PBE+D3(BJ) gives AlGaIn₂O₆ (Cm) (remark: doubtful: it includes the strain energy of another functional's geometry) a ΔEf of -1.89 eV per atom.